DFT results

We ran BLYP on the barium strontium tantalum nitride Ba5SrTa2N6 (space group #38) (remark: doubtful: it includes the strain energy of another functional's geometry) and found that its mixing energy relative to Sr3TaN3 and Ba3TaN3 in the Cmcm structure is 14.19 meV/atom.